Simulation summary

| Compound | Space group | System | Theory | Root mean square deviation (RMSD) of atomic positions from the lattice sites [Å] | Maximum principal strain across cells, referenced to the volume-matched perfect crystal, with an uncertainty of up to 2 percentage points [%] |
|---|---|---|---|---|---|
| Cu | Fm-3m | randomly placed Ru atoms on Cu sites, 12.0 per 100 lattice sites | DFT (PBEsol) | 0.05 | 0.5 |